When an isolated Mn adatom on Cu(110) under 3% biaxial tensile strain is calculated with r2SCAN+rVV10 (remark: the adatom is metastable, as it's lower once it enters or rearranges the surface), the energy change on exchange with a surface atom is -0.192 eV.